First-principles data

the aqueous cleavage of the Sn-O bond of Sn(CH3)(OH)2-OSn(OH)2CH3 (a cluster model of a tin-oxo resist) by HF2⁻, 3 further explicit waters, etchant at 1 mol/L, a path on which the metal first binds the new group by ωB97M-V/C-PCM//B3LYP-D4 (remark: this method missed its lab check; in ωB97M-V/SMD it lies below a neighboring minimum, so is no barrier from that side; includes the metal's uptake of water; the metal may hold too few waters; forms with a further bridge, which can be much lower, were left out) -> relative Gibbs energy of TS1 (Sn-F bond forming and H transfer, 25 °C, separated reactants taken as zero) -16.7 kJ/mol
Ge–Si bond oxidation by aqueous H2O2/HCl in the GeH2(OH)-SiH3 cluster model of SiGe, 3 more explicit waters, c(etchant) = 1 mol/L, etchant preassembled, oxidation in multiple steps by ωB97M-V/SMD//B3LYP-D4 (remark: this method missed its lab check; in ωB97M-V/SMD it lies below a neighboring minimum, so is no barrier from that side) -> relative Gibbs energy of TS1 (Si-O bond forming and H transfer, 25 °C, separated reactants taken as zero) 58.0 kJ/mol
neutral aqueous hydrolysis of Si(OH)3-F at the Si–F bond, 1 further explicit water, in pure water, associative path by ωB97M-V/SMD//B3LYP-D4 (remark: this method missed its lab check; in ωB97M-V/SMD it lies below a neighboring minimum, so is no barrier from that side) -> G(TS1) − G(separated reactants) for Si–O formation at 25 °C 34.2 kJ/mol
the aqueous cleavage of the Si-C bond of SiF3-CH2CH2SiH3 (a cluster model of SiC or SiCO) by acid hydrolysis with H3O⁺, 3 further explicit waters, etchant at 1 mol/L, associative path by PBE0-D3(BJ)/SMD//B3LYP-D4 (remark: this method missed its lab check; in ωB97M-V/SMD it lies below a neighboring minimum, so is no barrier from that side; probably too high, as the hydronium must stay beside the bond) -> G(TS1) − G(separated reactants) for Si–O formation at 25 °C 64.3 kJ/mol
the aqueous cleavage of the B-O bond of B(OH)F-OSi(OH)3 (a cluster model of borosilicate glass) by F⁻ with NH4⁺, 3 further explicit waters, etchant at 1 mol/L, its parts already together, associative path by r2SCAN-D4/SMD//B3LYP-D4 (remark: this method missed its lab check; in ωB97M-V/SMD it lies below a neighboring minimum, so is no barrier from that side) -> G(TS1) − G(separated reactants) for B–F formation at 25 °C 2.3 kJ/mol, relative Gibbs energy of TS2 (hydrogen transfer, 25 °C, separated reactants as zero) 16.4 kJ/mol
aqueous cleavage of the Si-Cl bond of Si(SiH3)3-Cl (a cluster model of silicon after a halogen's etch) by HO2⁻ (keeping its O-O bond), 3 extra explicit H2O, [etchant] = 1 M, associative pathway by ωB97M-V/C-PCM//B3LYP-D4 (remark: this method missed its lab check; no saddle was found, so a constrained structure stands in for it) -> G(TS1) − G(separated reactants) for Si–O formation at 25 °C 20.5 kJ/mol
NH2OH-induced Hf-O bond rupture in the Hf(OH)3-OHf(OH)3 cluster model of HfO2 in aqueous media with the reagent's O as the donor atom, 1 M etchant, 3 more waters treated explicitly, bond from the metal to the incoming group forms first by ωB97M-V/C-PCM//B3LYP-D4 (remark: this method missed its lab check; includes the metal's uptake of water; the metal may hold too few waters; forms with a further bridge, which can be much lower, were left out) -> G(TS1) − G(separated reactants) for Hf–O formation at 25 °C -102.0 kJ/mol, G(intermediate) − G(separated reactants) at 25 °C (bond intact, new non-aqua ligand on the metal) -162.7 kJ/mol, ΔG_TS2 relative to the free reactants (Hf-O breaking, T = 25 °C) -98.1 kJ/mol, ΔG of the product complex vs. separated reactants (25 °C) -131.1 kJ/mol
aqueous oxidation of the Si-Si bond of SiH-Si at a corner of a ten-atom cage cut from silicon and capped with H, as on a (111) face (a cluster model of silicon) by peracetic acid with HF, 3 more explicit waters, c(etchant) = 1 mol/L, etchant preassembled, oxidation in multiple steps by r2SCAN-D4/SMD//B3LYP-D4 (remark: this method missed its lab check; in ωB97M-V/SMD it lies below a neighboring minimum, so is no barrier from that side) -> relative Gibbs energy of TS1 (Si-O bond forming and H transfer, 25 °C, separated reactants taken as zero) 99.7 kJ/mol
HF2⁻ attack on Si(SiH3)3–Cl (molecular model of silicon after a halogen etch) in water with rupture of the Si–Cl bond, 4 extra explicit H2O, [etchant] = 1 M, associative pathway by ωB97M-V/SMD//B3LYP-D4 (remark: this method missed its lab check; no saddle was found, so a constrained structure stands in for it) -> G(TS1) − G(separated reactants) for Si–F formation at 25 °C 20.5 kJ/mol, ΔG_TS2 relative to the free reactants (Si-Cl breaking, T = 25 °C) -13.9 kJ/mol
the aqueous cleavage of the Si-O bond of Si(OSiH3)F2-OSiH3 (a cluster model of SiO2) by H3PO4, 2 further explicit waters, etchant at 1 mol/L, associative path by ωB97M-V/SMD//B3LYP-D4 (remark: this method missed its lab check; in ωB97M-V/SMD it lies below a neighboring minimum, so is no barrier from that side) -> G(TS1) − G(separated reactants) for Si–O formation at 25 °C 23.9 kJ/mol, relative Gibbs energy of TS2 (hydrogen transfer, 25 °C, separated reactants as zero) 51.6 kJ/mol
wet chemical oxidation of the Si-Si bond in silicon (cluster model SiH(SiH3)F-SiH3) by aqueous ClO⁻, 1 M etchant, +3 explicit H2O, multi-step oxidation by ωB97M-V/C-PCM//B3LYP-D4 (remark: this method missed its lab check; no saddle was found, so a constrained structure stands in for it) -> G(TS1) − G(separated reactants) for Si–O formation at 25 °C 32.1 kJ/mol
the aqueous cleavage of the Si-Sb bond of SiF3-SbH2 (a cluster model of antimony-doped silicon) by OH⁻, 3 further explicit waters, etchant at 1 mol/L, associative path by ωB97M-V/SMD//B3LYP-D4 (remark: this method missed its lab check; no saddle was found, so a constrained structure stands in for it) -> relative Gibbs energy of TS1 (Si-O bond forming and H transfer, 25 °C, separated reactants taken as zero) 34.8 kJ/mol
wet chemical oxidation of the Si-Si bond in silicon (cluster model SiF3-SiH3) by aqueous HO2⁻, 1 M etchant, +3 explicit H2O, multi-step oxidation by ωB97M-V/SMD//B3LYP-D4 (remark: this method missed its lab check) -> G(TS1) − ΣG(isolated reactants) at 25 °C (Si–O bond formation and 2 H transfers) 30.1 kJ/mol, relative Gibbs energy of intermediate 1 (adduct, 25 °C, separated reactants = 0) -65.2 kJ/mol, ΔG(isolated reactants → TS2) at 25 °C (Si-O formation and 3 H transfers in TS2) 1.0 kJ/mol, Gibbs energy ΔG of the 2nd intermediate (addition complex) relative to the infinitely separated reactants at 25 °C -36.7 kJ/mol, Gibbs free energy change for forming the third intermediate (adduct) from the isolated reactants at 25 °C -57.1 kJ/mol
H3O⁺ attack on Si(SiH3)2F-SiH3 (a molecular model of silicon) in water with hydrolysis of the Si–Si bond, 3 extra explicit H2O, [etchant] = 1 M, associative pathway by LC-ωPBE-D3(BJ)/SMD//B3LYP-D4 (remark: this method missed its lab check; no saddle was found, so a constrained structure stands in for it; probably too high, as the hydronium must stay beside the bond) -> G(TS1) − G(separated reactants) for Si–O formation at 25 °C 110.0 kJ/mol
aqueous cleavage of the Zn-O bond of Zn(OH)(H2O)2-OIn(OH)2(H2O) (a cluster model of an oxide of In, Ga, Zn or Sn, such as IGZO or ITO) by HF with H3O⁺, 3 additional explicit water molecules, 1 M preassociated etchant, incoming ligand binds to the metal first by PBE0-D3(BJ)/SMD//B3LYP-D4 (remark: this method missed its lab check; includes the metal's uptake of water; the metal may hold too few waters; forms with a further bridge, which can be much lower, were left out) -> G(TS1) − G(separated reactants) for Zn–F formation at 25 °C -74.0 kJ/mol
aqueous-phase oxidation of Si(OH)F2-CH2SiH3 at its Si-C bond by ethaneperoxoic acid (cluster model of either SiC or SiCO), 1 M etchant, +3 explicit H2O, multi-step oxidation by LC-ωPBE-D3(BJ)/SMD//B3LYP-D4 (remark: this method missed its lab check; in ωB97M-V/SMD it lies below a neighboring minimum, so is no barrier from that side) -> relative Gibbs energy of TS1 (Si-O bond forming and H transfer, 25 °C, separated reactants taken as zero) 50.1 kJ/mol